Computed values

At the HSE06 level, an As-for-S substitution in Ba₃SSe₂ (C2/c) (1 in 6) shows a lattice parameter along the a axis of 8.025 Å, a b-axis lattice constant of 13.99 Å, a cell length c of 8.079 Å, a mean dopant-site bond length (CN = 6) of 3.334 Å and a volume change per atom of 0.908 %. According to LDA, the (101) surface of TaW6 (I4/mmm) (9.4 Å film) has a WF of 3.71 eV. At the HSE06 level, In₃YZn₂Ge₂N₈ (C2) shows a median of the energy distribution of optical transitions of 7.250 eV. At the HSE06 level, Ag substituting for Ni in ZrIr2Ni (P4/mmm) (1 in 8) (remark: doubtful: it includes the strain energy of another functional's geometry) shows an energy of substitution of 1.24 eV. At the r²SCAN level, an Al-for-Mg substitution (site 1 of 3) in ordered Mg₀.₆₂₅Zn₀.₃₇₅O (R3̄m) (6.67% Al) shows a lattice parameter along the a axis of 3.001 Å, a cell length c of 58.91 Å, a mean dopant-site bond length (CN = 6) of 1.971 Å and a volume change per atom of 1.252 %. According to HSE06, In₃Pt₂Rh₂Sc (Cm) has a volume of 16.9 Å³ per atom. According to r²SCAN, GaRh₆Sc₅ (Immm) has a lattice parameter along the a axis of 4.479 Å, a b-axis lattice constant of 6.373 Å and a cell length c of 13.41 Å. According to HSE06, a (010)-oriented ZnHgCdSe₃ surface (Cm) (10.5 Å film) has a surface energy per unit area of 0.26 J/m². According to SevenNet-l3i5 (machine-learned potential), a (110)-oriented brannerite-type Ti₂UO₆ surface (10.3 Å film) has a surface energy per unit area of 0.69 J/m². According to PBEsol, AlFeMnMo (P4mm) has an electronic density of states near the Fermi level (within about 0.4 eV) of 0.616 states/eV per atom. According to HSE06, a (110)-oriented Nb₄TaCN₄ surface (I4mm) (8.8 Å film) has an electronic density of states near the Fermi level (within about 0.2 eV) of 0.341 states/eV per atom. At the PET-MAD-S 1.6 (machine-learned potential) level, Rh₃V₂ (Immm) (remark: without LO-TO splitting) shows a maximum zone-center phonon frequency (no LO-TO splitting) of 255 1/cm. At the r²SCAN level, neutral Pt on the Te site in SnPtTe (Pca2₁) (24-atom cell) (remark: doubtful: the average over energy may be far from the value at the Fermi level itself, and can even change the other way) shows an electronic density of states near the Fermi level (within about 0.4 eV) of 0.154 states/eV per atom. At the PBEsol level, a (0001)-oriented D019 Ir₃W surface (8.8 Å film) shows an electronic density of states near the Fermi level (within about 0.2 eV) of 0.732 states/eV per atom. At the HSE06 level, wurtzite MgS (P6₃mc) shows a theoretical minimum direct band gap of 4.543 eV. According to r²SCAN, InCu3Au4Sn4 (C2/m) has a ΔEf of -0.03 eV atom⁻¹. According to HSE06, Hf substituting for Ag in Ti2Ag (I4/mmm) (1 in 9) has an electronic density of states near the Fermi level (within about 0.4 eV) of 0.524 states/eV per atom. At the DD-RSH-CAM level, rhombohedral YOCl shows a theoretical maximum gap around the Fermi energy of 7.550 eV and a theoretical gap between the highest occupied and lowest unoccupied levels of 7.550 eV. At the r²SCAN level, RuV₂Ta (F4̄3m) shows a ΔEf of -0.28 eV atom⁻¹. According to HSE06, the (100) surface of CdHg2S3 (Imm2) (6.2 Å film) has a theoretical minimum direct band gap of 1.982 eV. At the HSE06 level, a Zr-for-In substitution in delafossite InAgO₂ (1 in 7) shows an energy of substitution of -4.43 eV. According to MS-PBEl, a (111)-oriented L12 Al₃Ti surface (6.8 Å film) has an electronic density of states near the Fermi level (within about 0.2 eV) of 0.506 states/eV per atom. At the N12 level, a (0001)-oriented MoTa₂Ti₆ surface (P3̄) (8.4 Å film) (remark: doubtful: it includes the strain energy of another functional's geometry) shows a surface energy per unit area of 2.30 J/m². At the LDA level, Co₂CaSi₂N (I4/mmm) shows an electronic density of states near the Fermi level (within about 0.2 eV) of 0.607 states/eV per atom. At the LDA level, a (001)-oriented Ni₄ZrP₂ surface (P4₂/mnm) (5.3 Å film) shows a WF of 4.68 eV. According to PBEsol, CeBr₃ (P6₃/m) has a volume of 29.5 Å³ per atom. According to HSE06, Au₂ScMg (P6₃/mmc) (remark: doubtful: it includes the strain energy of another functional's geometry) has a ΔEf of -0.72 eV atom⁻¹. At the BLYP level, a (110)-oriented post-perovskite IrCaO₃ surface (12.1 Å film) (remark: doubtful) shows a magnetic moment of 0.00 μB per atom. At the r2SCAN+rVV10 level, a Zn-for-Pt substitution (site 2 of 2) in orthorhombic Pt₃Si (1 in 24) (remark: doubtful: it includes the strain energy of another functional's geometry) shows an energy of substitution of 0.36 eV. According to N12, a Pt-for-Pd substitution in Pd₆S (P3̄1c) (1 in 36) has an electronic density of states near the Fermi level (within about 0.4 eV) of 0.680 states/eV per atom. At the r²SCAN level, a neutral O monovacancy in Au₂BaO₂ (I4₁/amd) (30-atom cell) shows a max. displacement of host atoms of 0.960 Å. According to HSEsol, the (11-20) surface of Mn4NiAuN2 (P-6m2) (4.2 Å film) (remark: doubtful) has a WF of 4.04 eV.